Zn5PdZr6 (Immm) / DFT-r2SCAN (remark: metallic, and in good metals electrons carry most of the heat) / B/G 3.16 / compressional wave velocity 4.76 km/s / S-wave velocity VS 2.24 km/s / Debye velocity 2.52 km/s / θD 284 K / minimum lattice contribution to the thermal conductivity 0.74 W/(m·K)
GaCrTaC (P63mc) / DFT-r2SCAN / shortest Cr–C distance 2.00 Å / shortest Ta–C distance 2.19 Å / shortest Cr–Ga distance 2.72 Å
Cu3SeS2 (Cmcm) / DFT-r2SCAN / ε2 at 0.5 eV excluding the intraband (Drude) term 11 / ε2 at 0.75 eV excluding the intraband (Drude) term 4.3 / ε2 at 1 eV excluding the intraband (Drude) term 4.4 / ε2 at 1.25 eV excluding the intraband (Drude) term 4.2 / ε2 at 1.5 eV excluding the intraband (Drude) term 2.0 / ε2 at 2 eV excluding the intraband (Drude) term 2.0
silver bismuth diselenide (R-3m) / r2SCAN+rVV10 / mean atoms-in-molecules (AIM) basin volume for Ag 34.4 Å3 / mean atoms-in-molecules (AIM) basin volume for Bi 23.6 Å3 / mean atoms-in-molecules (AIM) basin volume for Se 34.1 Å3